compound	system	method	remark	isotropic part of the fluorine-19 hyperfine coupling [MHz]	¹⁹F dipolar hyperfine coupling T (A∥ = A_iso + 2T) [MHz]
zircon (ZrSiO₄)	(P_Si + F_O) complex, charge -1, spin 1/2, about C1 symmetry, nucleus: F with 2 Zr at 2.10 to 2.18 Å, 3 O at 2.32 to 2.40 Å and 1 P at 2.40 Å, part of the defect, 2.18 Å from the atom with the most spin	hybrid DFT (HSE06)	this charge is never the stable one; in a test radical the isotropic part was over 25% off the all-electron value	13.8	36.6